Computed values

compound & space group & functional & result \\
\hline
NiMnLiF$_6$ & C2/c & PBE+U & length of lattice vector a 4.998 angstrom; length of lattice vector b 8.747 angstrom; c-axis length 9.027 angstrom; interaxial angle β in the conventional cell 91.30 ° \\
Ga$_2$BiLaO$_6$ & P4/mmm & DFT (PBE) & length of lattice vector a 3.911 angstrom; c-axis length 7.810 angstrom; crystallographic density D$_x$ 8.109 g/cm³; average nearest-neighbor distance 2.114 angstrom; minimum distance from Bi to its nearest neighbors 2.765 angstrom; maximum first-shell bond length around bismuth 2.769 angstrom \\